amorphous In2O3, In atom (bonded to 6 O; 3.48 Å from the defect) at interstitial H (charge -1; as H on metal; nearest metals In at 1.8 Å, In at 2.0 Å, In at 3.1 Å, In at 3.2 Å and In at 3.2 Å); LAK on r2SCAN geometries (remark: such values missed their lab check, which had only other elements; a learned potential made the glass; usually not the lowest form at this charge); quadrupole coupling C_Q of ¹¹⁵In: 165 MHz
a-InGaZnO (In:Ga:Zn = 2:1:2), In atom (bonded to 5 O; 2.85 Å from the defect) at interstitial H (charge -1; as a hydroxyl; nearest metals Zn at 2.5 Å, In at 2.8 Å, In at 3.0 Å, In at 3.1 Å and Zn at 3.2 Å); LAK on r2SCAN geometries (remark: such values missed their lab check, which had only other elements; a learned potential made the glass; metals trap two of the electrons, and in HSE06 such forms are almost never as stable as charge +1); quadrupole coupling C_Q of ¹¹⁵In: -253 MHz